O₃/TiC(100) adsorption system with a bare substrate, molecularly adsorbed at 0.82 per nm² by r²SCAN+rVV10 (remark: at best metastable, as a reacted form is lower in r2SCAN+rVV10) => shortest O_ads–Ti_surf bond distance 1.95 Å, largest change in O-O bond length on adsorption 0.116 Å